Formula	Functional	Remark	Migration barrier of the interstitial C (along [310]) [eV]
C diffusion along the Σ5 (001) twist grain boundary in fcc Rh	r²SCAN	this method missed its lab check	1.19